First-principles data

When CoPd2Mn (I4/mmm) is calculated with HSE06, the net magnetization is 1.74 Bohr magnetons per atom.

When YbMn2Ga2 (I4/mmm) is calculated with r2SCAN (remark: not the ground state; 4f moments left out), the net magnetization is 1.47 Bohr magnetons per atom.

When PbMnSc (P4/nmm) is calculated with PBEsol, the net magnetization is 0.78 Bohr magnetons per atom.

When CrMnHfO6 (P312) is calculated with r2SCAN, the net magnetization is 0.56 Bohr magnetons per atom.

When Co3Ge (P6_3/mmc) is calculated with vdW-DF-cx, the net magnetization is 0.78 Bohr magnetons per atom.

When FeIr3 (Cmcm) is calculated with HSE06, the net magnetization is 0.00 Bohr magnetons per atom.

We ran HSE06 on SnReSe4 (C2/m) and found that its net magnetization is 0.46 Bohr magnetons per atom.

We ran HSE12 on NiTi2F9 (P-3m1) and found that its net magnetization is 0.25 Bohr magnetons per atom.

When Ni12CoMn3 (P4/mmm) is calculated with PBEsol, the net magnetization is 1.13 Bohr magnetons per atom.

When Tl2MnF4 (I4/mmm) is calculated with LDA+U, the net magnetization is 0.71 Bohr magnetons per atom.

We ran LDA+U on RhCoBr6 (R-3) and found that its net magnetization is 0.39 Bohr magnetons per atom.

We ran PBEsol on CdFeLa2O6 (R-3) and found that its net magnetization is 0.20 Bohr magnetons per atom.